compound & system & functional & remark & result \\
\hline
Hf located at the Σ5 (001) twist grain boundary of fcc Rh & 1 solute atom per 0.72 nm² & r2SCAN meta-GGA & this method missed its lab check & segregation energy from a substitutional site in bulk Rh (negative if bound) (most stable site) -0.43 eV \\
W at the coincidence interface of Rh(111) with two sheets of graphene & one solute atom per 0.81 nm², matched at 13:16 surface cells, rotated by 13.9°, graphene strained by -1.6% and -1.6% & RPBE+D4 & not checked against measurements; an idealized interface, with no sites tried inside the graphene; its dispersion energy is unsure; its electronic state is unsure & segregation energy from a substitutional site in bulk Rh (negative if bound) (most stable site) -0.40 eV \\
nickel at the coincidence-lattice interface of rhodium (111) with the tantalum-terminated (0001) face of WC-type TaN & on the most open Rh position, 1 solute per 1.00 nm², 16:13 surface-cell ratio, 13.9° in-plane rotation, TaN under 1.5% and 1.5% strain & r2SCAN meta-GGA & not checked against measurements; an idealized interface, with no sites tried inside the TaN & segregation energy from a substitutional site in bulk Rh (negative if bound) 0.02 eV \\
Ni impurity at the coincidence interface of (111)-oriented Rh and (0001)-oriented Ti & 1.00 nm² of interface per solute atom, supercell with 16:13 surface cells, rotation angle 13.9°, in-plane strains in Ti of 1.6% and 1.6% & RPBE & not checked against measurements; an idealized interface, with no sites tried inside the Ti; a lower structure may exist & segregation energy from a substitutional site in bulk Rh (negative if bound) (most stable site) -0.15 eV \\
P at the coincidence boundary between Rh (111) and TiN (001) & 1.00 nm² of interface per solute atom, surface cell ratio 16:11, relative rotation 4.3°, residual TiN strain 2.4% / -0.8% & r2SCAN meta-GGA & not checked against measurements; an idealized interface, with no sites tried inside the TiN & segregation energy from a substitutional site in bulk Rh (negative if bound) (most stable site) -0.99 eV \\